Computed values

PBEsol predicts that Si: the Si(001) surface with 1 Cl, 1 F and 2 H added, structure 5239c7 has a total energy change from the initial state of 0.04 eV.